- reaction [Al(H2O)6]³⁺ + CH4N2O ⇌ [Al(CH4N2O)(H2O)5]³⁺ + H2O in aqueous solution, ligand, in any protonation state: urea: r2SCAN-D4/SMD//B3LYP-D4 with no outer waters (remark: the same calculation in ωB97M-V/SMD missed its lab check; the method's mean absolute error on like measurements is 8.8 log units) log10 of the stability constant at 25 °C 2.8
- the aqueous equilibrium [HfF4(H2O)2] + F⁻ ⇌ [HfF5(H2O)2]⁻: ωB97M-V/SMD//B3LYP-D4 with no outer waters (remark: this method missed its lab check; the method's mean absolute error on like measurements is 8.1 log units) log10 of the stability constant at 25 °C 15.3, ΔrG° at 25 °C -87.5 kJ mol⁻¹
- H3SiO4⁻ binding to [Ga(H2O)6]³⁺ in water (giving [Ga(H3SiO4)(H2O)5]²⁺ + H2O), ligand, in any protonation state: silicate: ωB97M-V/SMD//B3LYP-D4 with no outer waters (remark: this method missed its lab check; the method's mean absolute error on like measurements is 8.1 log units) log10 of the stability constant at 25 °C 19.6, ΔrG° at 25 °C -111.9 kJ mol⁻¹
- formation of [RuI(H2O)5]²⁺ from [Ru(H2O)6]³⁺ and I⁻ in aqueous solution with release of H2O: ωB97M-V/C-PCM//B3LYP-D4 with no outer waters (remark: the same calculation in ωB97M-V/SMD missed its lab check) log10 of the stability constant at 25 °C 13.6
- the aqueous equilibrium [SnF(H2O)3]⁺ + F⁻ ⇌ [SnF2(H2O)] + 2 H2O: ωB97M-V/C-PCM//B3LYP-D4 with no outer waters (remark: the same calculation in ωB97M-V/SMD missed its lab check) log10 of the stability constant at 25 °C 21.1
- NO3⁻ binding to [Co(H2O)6]³⁺ in water (giving [Co(NO3)(H2O)5]²⁺ + H2O), ligand, in any protonation state: nitrate: LC-ωPBE-D3(BJ)/SMD//B3LYP-D4 with no outer waters (remark: the same calculation in ωB97M-V/SMD missed its lab check; the method's mean absolute error on like measurements is 8.8 log units) log10 of the stability constant at 25 °C 5.3
- conversion of [Zn(H2O)6]²⁺ to the neutral complex [Zn(C8H4O4)(H2O)5] in aqueous solution by uptake of C8H4O4²⁻ and loss of H2O, ligand, in any protonation state: phthalate: PBE0-D3(BJ)/SMD//B3LYP-D4 with 12 explicit outer waters (remark: the same calculation in ωB97M-V/SMD missed its lab check; the method's mean absolute error on like measurements is 2.2 log units) log10 of the stability constant at 25 °C 4.8
- conversion of [Mg(H2O)6]²⁺ to the neutral complex [Mg(HPO4)(H2O)5] in aqueous solution by uptake of HPO4²⁻ and loss of H2O, ligand, in any protonation state: phosphate: ωB97M-V/SMD//B3LYP-D4 with 12 explicit outer waters (remark: this method missed its lab check; the method's mean absolute error on like measurements is 1.8 log units) log10 of the stability constant at 25 °C 3.9, ΔrG° at 25 °C -22.0 kJ mol⁻¹